DFT results

r²SCAN gives the Fe5CoNi4(110) surface (P4/mmm, no. 123) (5.2 Å thick layer) a surface energy of 2.54 J/m².

PET-OMat-S (machine-learned potential) predicts that the VNi3(100) surface (Pmmn, no. 59) (8.1 Å thick layer) has a surface energy of 2.33 J/m².

PBEsol predicts that the CrPdP(10-10) surface (P-62m, no. 189) (21.9 Å thick layer) has a surface energy of 1.54 J/m².

PBEsol predicts that the Cu2STe(110) surface (I-42d, no. 122) (7.7 Å thick layer) has a surface energy of 0.45 J/m².